## LaIrGe [I41md]
DFT (r2SCAN) results
mass density: 9.84 g/cc
decomposition energy ΔE_d (compound minus competing phases): 5 meV per atom
cohesive energy E_c: 5.91 eV/atom
density of states at the Fermi level: 0.37 per eV per atom

## Sr(IO3)2·H2O [P21/c], gap: HSE06, wavelength: 589, thickness: 500
r²SCAN with independent particles and HSE06's gap results
difference in optical absorption threshold between polarizations: 0.16 eV
absorption coefficient at 589 nm: 0.00 per μm
theoretical maximum solar cell efficiency for a film 500 nm thick: 0.0 %
ε_∞ (IPA): 3.28
Abbe no.: 35.7

## ScGaO3 [P63cm]
r²SCAN with independent particles and HSE06's gap, at long wavelengths results
Δn(ω→0) in the IPA: 0.022
long-wavelength refractive index (IPA): 1.96

## As2 O9 Zn4 [P2₁/c, no. 14]
r²SCANh results
calculated direct band gap: 3.51 eV
calculated band gap with SOC: 3.51 eV
mass density: 5.18 g/cc
decomposition energy ΔE_d (compound minus competing phases): 0 meV per atom

## Al1 C2 Cr2 Ti1 [P6₃/mmc, no. 194]
DFT (r2SCAN) results
calculated band gap: 0.00 eV

## Ge1 Na2 Se3 [P2₁/c, no. 14]
AMSET without the carriers' screening of phonons (r²SCAN's bands fitted to HSE06's, with spin-orbit coupling) results
fraction of hole scattering due to polar phonons in the pure crystal at 600 K: 99 %
thermoelectric power factor (PF) anisotropy ratio, best/worst axis, with hole doping optimized for the best axis (AMSET, T = 600 K): 4.9
maximum p-type power factor along the best axis at 600 K from AMSET: 2.3 μW/(cm K²)
AMSET electrical conductivity at 600 K for a hole concentration of 10¹⁹ cm⁻³: 5 S/cm
hole mobility at p = 10¹⁹ cm⁻³ and 600 K (AMSET): 3 cm² V⁻¹ s⁻¹

## B1 Fe2 Ni1 [I4̄, no. 82]
DFT (r2SCAN) results
calculated band gap: 0.00 eV

## ordered ZnSe₀.₅S₀.₅ [P4̄m2, no. 115]
r²SCANh results
ε_∞: 5.62
lowest optical phonon frequency at Γ: 83 cm^-1
highest phonon frequency at Γ with the non-analytical term correction: 325 cm^-1

## Ca1 Nb2 O4 [Pbcm, no. 57]
DFT (r2SCAN) results
mass density: 5.47 g/cc
decomposition energy ΔE_d (compound minus competing phases): -80 meV per atom
cohesive energy E_c: 6.69 eV/atom

## HgCdTeSe [R3m]
HSE06 with spin-orbit coupling results
HSE06 direct–fundamental gap difference including SOC: 0.00 eV
spin–orbit lowering of the HSE06 gap E_g: 0.30 eV

## BaPdSi3 [I4mm]
DFT (PBEsol) results
shear modulus μ: 52 GPa
Young's modulus E: 132 GPa

## Bi1 Hf1 Ni1 [F4̄3m, no. 216]
r²SCAN+rVV10 results
bulk modulus B: 121 GPa

## chalcopyrite-type ZnGeP₂
PBEsol, with HSE06's band energies results
share of electron resistivity from LA and TA phonon scattering (nearest 5%): 10 %
electron momentum scattering time: 84 fs
electron mobility along the highest-mobility axis (full matrix elements): 490 cm² V⁻¹ s⁻¹
thermopower magnitude at an electron density of 10¹⁸ cm⁻³ from the same model: 420 uV/K
HSE06 electron DOS effective mass: 0.99 m_e
μ_e ⊥ c (tetragonal, trigonal or hexagonal): 340 cm² V⁻¹ s⁻¹

## Hf1 O6 V2 [C2/m, no. 12]
Boltzmann equation in r²SCAN+U results
coherence fraction κ_C/κ_L at 300 K (r2SCAN+U, BTE): 4.88 %
mean phonon Γ/ω at 300 K (r2SCAN+U BTE): 2.28 %

## Al2 Cu1 S4 [Fd3̄m, no. 227]
DFT (r2SCAN) results
bulk modulus B: 94 GPa

## ilmenite-type ZnTiO₃
DFT (r2SCAN) results
bulk modulus B: 194 GPa

## Al1 Cu1 Hg2 Te4 [Pmn2₁, no. 31]
strained cells' stresses (r²SCAN+rVV10) results
longitudinal elastic stiffness given to AMSET: 74 GPa

## rhombohedral K₂Sn₂O₃ [R3̄m, no. 166]
DFT (r2SCAN) results
mass density: 4.05 g/cc
decomposition energy ΔE_d (compound minus competing phases): 5 meV per atom
cohesive energy E_c: 3.98 eV/atom
measured: density = 3.98 g/cm³ (rhombohedral)

## Fe1 Mo1 Ta6 [I4/mmm, no. 139]
revTPSS results
mass density: 15.70 g/cc
density of states at the Fermi level: 0.61 per eV per atom

## Pt3 Se4 [C2/m, no. 12]
r²SCAN+D4 results
mean atomic volume: 20.7 Å³ per atom

## Mn5 Ti4 V3 [Amm2, no. 38]
DFT (r2SCAN) results
bulk modulus B: 110 GPa

## Ge1 In1 Se1 [R3̄m, no. 166]
AMSET without the carriers' screening of phonons (r²SCAN's bands fitted to HSE06's, with spin-orbit coupling) results
n-type carrier mobility at 600 K computed with AMSET: 786 cm² V⁻¹ s⁻¹
thermoelectric power from AMSET for 10¹⁹ electrons/cm³ at 600 K: -110 uV/K
AMSET electron mobility along the second-best axis at 600 K: 785 cm² V⁻¹ s⁻¹
inverse electron lifetime due to polar phonons in the impurity-free crystal at 600 K: 22.7 per ps
POP share of the total electron scattering rate at 600 K (pure crystal): 94 %
electrical conductivity σ calculated with AMSET for 10¹⁹ cm⁻³ electron doping at 600 K: 658 S/cm

## Li2CuSb [F-43m]
strained cells' stresses (r²SCAN+rVV10) results
longitudinal elastic stiffness given to AMSET: 114 GPa

## MgNiAs2O7 [P21/c]
r²SCAN+U results
maximum magnetic moment on an individual atom: 1.70 μ_B
μ_0M_s: 0.00 T
magnetic energy difference ΔE = E_other − E_FM (lowest-energy other order): -2 meV per magnetic atom